Calculated properties

When one Ni atom on free-standing monolayer 1H-WSe2 with one W vacancy is calculated with RPBE on r²SCAN+rVV10 geometries (remark: the same calculation in r2SCAN+rVV10 missed its lab check; the saddle is unconfirmed), the energy relative to the free atom (at the transition state for passing through) is -5.55 eV and the energy relative to an adatom on the pristine sheet (at the transition state for passing through) is -3.54 eV.
We ran ωB97M-V/C-PCM//B3LYP-D4 with no outer waters and a literature proton hydration energy on the acid dissociation [Ca(H2O)9]²⁺ ⇌ [Ca(OH)(H2O)6]⁺ + 2 H2O + H⁺ in water (remark: the same calculation in ωB97M-V/SMD missed its lab check) and found that its pKa at 25 °C is 11.0.
When an In atom (bonded to 6 O at 2.14 to 2.40 Å) in amorphous In-Ga-Zn oxide (In:Ga:Zn = 2:1:1) (defect-free, quenched sample 1) is calculated with HSE06 on r²SCAN geometries (remark: such values missed their lab check, which had only other elements; a learned potential made the glass), the quadrupole coupling C_Q of ¹¹⁵In is -209 MHz.
When an As vacancy near the Al2O3/cation-terminated In0.5Ga0.5As(001) interface (Al2O3 on the lower cation-terminated (001) side of In0.5Ga0.5As, interface 2, site 1.9 Å into the In0.5Ga0.5As with a coordination shell of 2 Ga and 2 In) is calculated with TASK (remark: one site in one model; a metastable level in HSE06; the defect moves or rebonds away from this site; includes a wider rearrangement of the stack; the same calculation in HSE06 missed its lab check), the transition level above valence band of In0.5Ga0.5As (-2/-3) is 0.79 eV.